First-principles data

crystal; space group; case; functional; remark; result
ZrCl; P-3m1; sheet, 1 layer; HSE06+D3(BJ); -; electronic DOS in a window of about ±0.2 eV centered on the Fermi energy 0.486 states/eV per atom
PtCu2; P-3m1; (11-20) surface, 4.0 Å film; r2SCAN meta-GGA; -; electronic DOS in a window of about ±0.2 eV centered on the Fermi energy 0.796 states/eV per atom
CaAu2GaGe; P4/nmm, No. 129; -; DFT (PBEsol); -; electronic DOS in a window of about ±0.2 eV centered on the Fermi energy 0.401 states/eV per atom
La2PdNiSb2; P-6m2; -; vdW-DF2; -; electronic DOS in a window of about ±0.2 eV centered on the Fermi energy 0.472 states/eV per atom
Ba2Ir2BGe2(010) surface; C2/m, No. 12; 6.4 Å thick layer; r2SCAN+SOC; -; electronic DOS in a window of about ±0.2 eV centered on the Fermi energy 0.371 states/eV per atom
Ni2AuIn; I-4m2, No. 119; -; r2SCAN meta-GGA; -; "electronic DOS in a window of about ±0.2 eV centered on the Fermi energy 0.564 states/eV per atom; Fermi velocity averaged over the Fermi surface 4.925 10⁵ m/s"
NdRu2Ge2; I4/mmm, No. 139; -; DFT (PBEsol); -; electronic DOS in a window of about ±0.2 eV centered on the Fermi energy 0.522 states/eV per atom
Ir4Zn5; I4/mmm; -; r2SCAN meta-GGA; -; electronic DOS in a window of about ±0.2 eV centered on the Fermi energy 0.562 states/eV per atom
WNiAl; Cmmm, No. 65; -; HSE06 hybrid DFT; -; electronic DOS in a window of about ±0.2 eV centered on the Fermi energy 0.399 states/eV per atom
CuGePSe(11-20) surface; R3m, No. 160; 13.4 Å thick layer; r2SCAN meta-GGA; -; electronic DOS in a window of about ±0.2 eV centered on the Fermi energy 0.129 states/eV per atom
Co2Sb3(11-20) surface; R-3c, No. 167; 9.6 Å thick layer; DFT (PBEsol); -; electronic DOS in a window of about ±0.2 eV centered on the Fermi energy 0.721 states/eV per atom
Hf3N(11-20) surface; R-3c, No. 167; 11.0 Å thick layer; HSE06 hybrid DFT; -; electronic DOS in a window of about ±0.2 eV centered on the Fermi energy 0.533 states/eV per atom
MgPdGa(010) surface; Pnma, No. 62; 6.3 Å thick layer; DFT (PBEsol); doubtful; electronic DOS in a window of about ±0.2 eV centered on the Fermi energy 0.411 states/eV per atom
TaIr8(100) surface; I4/mmm, No. 139; 8.2 Å thick layer; BLYP; -; electronic DOS in a window of about ±0.2 eV centered on the Fermi energy 1.190 states/eV per atom
HfAuAg; P4/nmm, No. 129; -; r2SCAN meta-GGA; -; electronic DOS in a window of about ±0.2 eV centered on the Fermi energy 0.448 states/eV per atom
ErIr2Si2(100) surface; I4/mmm, No. 139; 4.0 Å thick layer; HSE06 hybrid DFT; doubtful; electronic DOS in a window of about ±0.2 eV centered on the Fermi energy 0.564 states/eV per atom